At the HSE06 level, K$_3$TiF$_6$ (No. 2) shows a computed band gap of 3.38 eV.
According to r2SCAN, LiAgPtCl6 (P-31c) has a computed band gap of 1.53 eV.
According to HSE06, K$_2$RhH$_2$F$_8$ (No. 14) has a computed band gap of 2.57 eV.
According to r2SCAN, NiRh2 (Pmmm) has a computed band gap of 0.00 eV.